Simulation summary

Formula  Space group  Method  Heat of formation [eV/atom]
triclinic Cu₂Co₁₃  P-1, no. 2  r2SCAN  0.06
orthorhombic CuPd₃Ca₄  Pmm2, no. 25  r2SCAN  -0.55
cubic Si₂₈C₃N  I-43m, no. 217  B3LYP  0.23
hexagonal Ho₅Si₃C  P6₃/mcm, no. 193  r2SCAN  -0.74
Co2Ir  P-3m1  r2SCAN  0.09
tetragonal MoTa₂N₂  I4/mmm, no. 139  r2SCAN  -1.02
monoclinic RuZnLaSrO₆  P2₁, no. 4  r2SCAN  -2.39
orthorhombic magnesium tin nitride  -  r2SCAN  -0.50
triclinic Au₁₅Ag₄₀Li  P1, no. 1  r2SCAN  -0.06
monoclinic CrY₁₆Se₁₅S₁₆  Cm, no. 8  r2SCAN  -1.96
orthorhombic TiSCl  Pmmn, no. 59  r2SCAN+rVV10  -1.77
tetragonal InNiHo₂  P4/mmm, no. 123  r2SCAN  -0.51
hexagonal NiHf₆Sb₂  P-62m, no. 189  PBEsol  -0.54
monoclinic Co₃Ni₅Li₄O₁₆  Cm, no. 8  r2SCAN+U  -1.25
Ag16Al15SbTe8Se24  P1  HSEsol  -0.63
CaPtF6  R-3  r2SCAN  -2.59
trigonal CBTS (BaCu₂SnS₄)  P3₁21, no. 152  r2SCAN  -0.97
tetragonal Al₂Pd₂La  P4/nmm, no. 129  r2SCAN  -0.89
ZrTeS  P-3m1  r2SCAN+rVV10  -1.39
tetragonal Zn₂GeSe₄  I-42m, no. 121  HSE06  -0.62
monoclinic MnNi₂Se₃  P2₁/m, no. 11  r2SCAN+rVV10  -0.44
triclinic Mo₂GaLiO₈  P-1, no. 2  r2SCAN+rVV10  -2.18
tetragonal CuZr₂Sb₃  P-4m2, no. 115  r2SCAN+rVV10  -0.55
triclinic SnHf₃O₈  P-1, no. 2  r2SCAN  -3.28
tetragonal TiPb₉O₁₁  P4, no. 75  HSE06+D3  -1.37
rhombohedral MnCs₄F₆  R-3c, no. 167  r2SCAN+U  -2.94
monoclinic IrW₁₅B₁₆  C2, no. 5  r2SCAN  -0.32
triclinic SbTeSe₄  P-1, no. 2  r2SCAN+rVV10  -0.04
orthorhombic CaCs₂Te₂  Ibam, no. 72  HSE06  -1.41
hexagonal Cd₃Sc  P6₃/mmc, no. 194  r2SCAN+rVV10  -0.26
monoclinic BeIr₂Dy₂  C2/c, no. 15  r2SCAN  -0.84
monoclinic ZrScSe₆  Pm, no. 6  optB86b-vdW  -1.04